{"formula": "WNiPt2", "sg": "No. 47", "xc": "r2SCAN", "ΔHf [eV per atom]": -0.22}
{"formula": "Pm(BH4)3", "sg": "No. 226", "xc": "r2SCAN", "ΔHf [eV per atom]": -0.33}
{"formula": "AgTe2Cl", "sg": "No. 14", "xc": "r2SCAN+rVV10", "ΔHf [eV per atom]": -0.34}
{"formula": "ScRuPtGa", "sg": "No. 216", "xc": "r2SCAN", "ΔHf [eV per atom]": -0.86}